HSEsol gives magnesium incorporated on the tin sublattice in cassiterite (SnO<sub>2</sub>) (in its lowest form at each charge) (remark: not checked against measurements) a (-1/-2) level relative to the valence band maximum of 1.13 eV, a pressure coefficient of ε(-1/-2) − E<sub>V</sub> of 0 meV/GPa and a shift per unit pressure of the (-1/-2) trap depth measured from the conduction band edge, E<sub>C</sub> − E<sub>T</sub> of 53 meV/GPa.

r²SCAN+rVV10 predicts that one CH4 molecule in H-free amorphous silicon oxycarbide with 9 at.% C (Si<sub>42</sub>C<sub>10</sub>O<sub>64</sub> model) (at one cell's bottleneck, in a ring of 8 Si, 2 C and 6 O atoms, centred 1.42 Å from the nearest atom of the undisturbed glass, closest contact H to O 2.03 Å, at the transition state) (remark: the glass is a bond-switching model) has a maximum guest harmonic frequency in the frozen-host approximation of 3310 1/cm, a rigid-host harmonic frequency ω of guest mode 2 (in descending order of frequency) of 3250 1/cm, a guest harm. vib. freq. (3rd highest, glass fixed) of 3190 1/cm, a guest harm. vib. freq. (4th highest, glass fixed) of 3080 1/cm, a guest harm. vib. freq. (5th highest, glass fixed) of 1630 1/cm and a guest harm. vib. freq. (6th highest, glass fixed) of 1550 1/cm.

transition-state theory on optB88-vdW//r²SCAN+rVV10 predicts that MoCl5 adsorbed on a full inhibitor layer of 1,3-dimethylimidazol-2-ylidene (bound by IMe → C5H7N2* + ½ H2; 3.4 per nm²) on bare (100) face of TiN (1.78 nm² cell) (remark: not checked against measurements; with estimated vibrations) has an activation energy for molecular desorption from the Arrhenius equation at 400 °C of 4.08 eV, a log10 of the molecular desorption rate constant in s⁻¹ at 250 °C of -20.0, a log10 of the molecular desorption rate constant in s⁻¹ at 400 °C of -11.2 and a log10 of the molecular desorption rate constant in s⁻¹ at 550 °C of -5.7.

LAK on r²SCAN geometries gives a Ga atom (neighbours O at 1.83, 1.86 and 1.86 Å; H at 1.63 Å; nearest metal Zn at 2.90 Å; 1.63 Å from the defect) at an O vacancy holding one H (charge +1; as H on metal; the missing O was bonded to 2 In, 1 Ga and 1 Zn; nearest metals Ga at 1.8 Å, In at 2.2 Å, In at 2.3 Å, Zn at 2.4 Å and In at 3.6 Å) in amorphous phase of InGaZnO<sub>4</sub> (270 K/ps quench) (remark: such values missed their lab check; a learned potential made the glass) a ⁷¹Ga QCC (C_Q) of 14.8 MHz and a η (EFG) of 0.58.

r²SCAN+rVV10 predicts that the GeH<sub>4</sub>/Si(100) adsorption system, bare p(2×2) substrate with buckled dimers (coverage 0.85 per nm², intact) (remark: at best metastable, as a reacted form is lower in r2SCAN+rVV10) has a minimum H-Si distance between adsorbate H and surface Si of 1.78 Å and a maximum adsorption-induced Ge–H bond length change of 0.104 Å.

DFT-r2SCAN gives an O atom (bonded to 1 In and 3 Zn; 3.61 Å from the defect) at an O vacancy holding two H (charge +2; as one H on metal and a hydroxyl; the missing O was bonded to 1 In and 3 Zn; nearest metals Zn at 1.9 Å, Zn at 1.9 Å, In at 2.4 Å, Zn at 2.5 Å and Zn at 3.0 Å) in amorphous In-Zn oxide (In:Zn = 1:3) (remark: not checked against measurements; a learned potential made the glass; without the cell's charged background, about 0.2 eV higher per unit of positive charge; with the core hole its sign may differ) an initial-state O 1s binding energy relative to the average for oxygen in the defect-free film of 0.26 eV and a defect-induced initial-state shift in the O 1s binding energy of the same atom of 0.08 eV.

rev-vdW-DF2 gives the reaction Al(N(CH3)2)2(EtCp)* → Al(N(CH3)2)(EtCp)* + N(CH3)2* on Al/Co-terminated CoAl(110) an Al-N bond length in the transition state (breaking bond) of 2.53 Å, a transition-state imaginary-mode wavenumber with immobile slab atoms, sign dropped of 97 1/cm, a total net Bader charge of the adsorbed species in the TS geometry of -0.92 e and a zero-point energy correction to the forward activation energy of -0.03 eV.

r²SCAN+rVV10 gives a C atom (in C2H6FSi; bonded to 3 H and Si; one of 2 alike) of reacted SiMe3F (split into C2H6FSi (on Al and O) and CH3 (on Al)) on bare α-Al2O3(0001) (coverage 0.73 per nm²) (remark: other products may be lower) a carbon–hydrogen bond length of 1.09 Å, a carbon–silicon bond length of 1.85 Å and a height h above the top non-H atom of the adsorbate-free slab of 2.8 Å.

r²SCAN+rVV10 predicts that a free-standing (001) film of 6 cation layers cut from polar orthorhombic (Pca21) ZrO2 (polar axis c, with 2 NH3 taken up on each face per 27 Å² cell, faces named by its polarization as cut) (remark: not checked against measurements) has a polymorph energy of the bulk from which the slab was cut, measured from the monoclinic (P21/c) bulk of 34.8 meV per cation.

a collision-limit estimate on ωB97M(2)//PBE0-D3(BJ) with Lindemann falloff gives the gas-phase reaction WOI4 → WOI3 + I (remark: not checked against measurements) a log10 of the upper limit to the rate constant in s⁻¹ at 300 °C in 100 Pa of N<sub>2</sub> of 3.1.

DFT-HSE06 gives Li on Hf's site in monoclinic HfO2 (space group P21/c) (in its lowest form at each charge) (remark: not checked against measurements) a min eig(P<sub>ij</sub>), elastic dipole tensor, q = -3, E<sub>F</sub> − E<sub>VBM</sub> = 0 (positive for expansion) of 1.3 eV, an elastic dipole P<sub>mid</sub> (intermediate eigenvalue, positive for outward expansion of the crystal), charge -3, E<sub>F</sub> = VBM of 2.7 eV and a largest principal value of the elastic dipole tensor in charge state -3 with the Fermi level at the VBM (positive for lattice expansion) of 15.3 eV.

ωB97M-V/C-PCM//B3LYP-D4 gives the aqueous oxidation of the Si-Ge bond of Si(GeH3)(OH)2-GeH3 (a cluster model of SiGe) by H2O2 with H3O⁺ (3 further explicit waters, etchant at 1 mol/L, its parts already together, multistep oxidation) (remark: this method missed its lab check; the change with temperature is unreliable; ωB97M-V's barriers for Ge and SiGe are far above those from measured etch rates) a log₁₀(k<sub>TST</sub>/s⁻¹) per bond (80 °C, [preassociated etchant] = 1 M) of 1.0.

DFT-r2SCAN predicts that copper at an interstitial site in rhombohedral LiNbO<sub>3</sub> (space group No. 161) (remark: the guest may have taken a host atom's site) has a Q<sub>Bader</sub>(Cu), q = +4 of 1.52 e, a Q<sub>Bader</sub>(Cu), q = +3 of 1.48 e, a Q<sub>Bader</sub>(Cu), q = +2 of 1.26 e and a Q<sub>Bader</sub>(Cu), q = +1 of 0.85 e.

HSE06 ΔSCF on r²SCAN+rVV10 geometries predicts that an O atom (bonded to H and C, and to Zn of the surface; donating an H bond to O) of intact adsorbed acetic acid on hydroxylated wurtzite ZnO(0001), with 5.6 bridging OH per nm² (coverage 0.92 per nm²) (remark: not checked against measurements; the slab has an unscreened polarization field; at best metastable, as a reacted form is lower; a bond of the surface opens) has a ΔE<sub>B</sub>(O 1s) referenced to gas-phase AcOH (O bonded to H and C) of -4.75 eV.

ωB97M-V/SMD//B3LYP-D4 with 12 explicit outer waters gives GaCl<sub>3</sub>(OH)⁻ (aq) (tetrahedral, singlet) a total IAO charge on the outer water molecules of -0.18 e.

PBE0-D3(BJ)//ωB97X-D3(BJ) gives gaseous CoCp(CNMe) (name: (cyclopentadienyl)(methyl isocyanide)cobalt) a vertical ionization energy of 6.17 eV.

B3LYP-D4/C-PCM predicts that the first transition state in the aqueous oxidation of the Si-Si bond of Si(SiH3)(CH3)(OH)-SiH3 (a cluster model of silicon with carbon) by peracetic acid (3 further explicit waters, etchant at 1 mol/L, multistep oxidation; at this point: Si-O forms) has a Si–Si_LG distance (LG: leaving group) of 2.401 Å, an imaginary frequency magnitude of 84 1/cm, a bond-forming Si–O distance of 2.167 Å and an angle of the bond being formed to the leaving-group bond of 164 deg.

DFT-r2SCAN predicts that Al substituting for Ti in a stack of amorphous SiO<sub>2</sub> sandwiched between TiN(001) electrodes, with 1.7 nm⁻² of excess O (in the electrode's outer plane at interface 1, at a site bonded to 5 N, 8.6×10¹³ per cm²) (remark: one site in one model) has a nearest-neighbor distance of the Al atom, to N of 1.98 Å and an atoms-in-molecules (AIM) net charge on the aluminum atom of 2.51 e.

LC-ωPBE-D3(BJ)/SMD//B3LYP-D4 gives the splitting of the silicon model compound SiH(SiH<sub>3</sub>)(OH)-SiH<sub>3</sub> at the Si-Si bond by the F⁻ anion in water (3 further explicit waters, etchant at 1 mol/L, associative path) (remark: this method missed its lab check; no saddle was found, so a constrained structure stands in for it) a Gibbs free energy of TS2 (Si–Si bond cleavage) relative to the separated reactants at 25 °C of 80.7 kJ/mol.

PBE0-D3(BJ)/SMD//B3LYP-D4 gives the Si-C bond-breaking step in wet etching of low-k SiCOH (modeled by the Si(OH)<sub>2</sub>F-CH<sub>3</sub> cluster) by HF in water (3 further explicit waters, etchant at 1 mol/L, an alternative to the lowest path found, associative path) (remark: this method missed its lab check) a Δ‡G at 25 °C (greatest increase from the reactants or any preceding local minimum) of 150.4 kJ/mol.

ωB97M-V//r²SCAN+rVV10 gives the ligand transfer F* + GeCl4 → Cl* + GeFCl3, which hands Cl to a top Ga atom (originally bonded to 3 F and 2 O) on surface-fluorinated β-Ga<sub>2</sub>O<sub>3</sub>(010), 11.6 F nm⁻² (1.37 nm² cell) (remark: r2SCAN+rVV10 missed its lab check on barriers; the ligand ends on another atom; the surface is metastable, as it has a lower form) a maximum energy climb along the path through desorption, from any state to a later one of 0.53 eV.

RPBE-D3//r²SCAN+rVV10 predicts that HCl on GaAs(100) (2×2) with As dimers each bearing a single H (coverage 0.78 per nm², intact) (remark: not checked against measurements) has an adsorbate binding energy E<sub>b</sub> (more negative = stronger binding) of -0.30 eV.

DFT (LDA) gives a parallel bilayer of SnSe2 on ZrSe2 midway between AbC AbC and AbC BcA stacking (sites lettered from the bottom, anions in capitals, strained to a common lattice) (remark: not checked against measurements) a relative stacking energy (AbC AbC taken as zero) of 31.76 meV per unit cell, a vertical distance between the nearest atomic planes of adjacent layers of 2.965 Å and an electrostatic potential difference (vacuum above minus vacuum below) of -10.3 mV.

r²SCAN with a full core hole predicts that an O atom (neighbours Ga at 1.80 Å (which has 4 O), Zn at 1.97 Å (4 O), In at 2.13 Å (6 O)) in amorphous phase of In-Ga-Zn-O with 4:1:1 cation stoichiometry (defect-free, quenched sample 1, 1 eV broadening, energy scale calibrated to ZnO's measured peak) (remark: not checked against measurements; a learned potential made the glass) has an oxygen K-edge photoabsorption cross section at peak 1 of 2 of 1.09 Mb and a X-ray absorption cross-section σ at the 2nd of 2 O K-edge peaks of 0.84 Mb.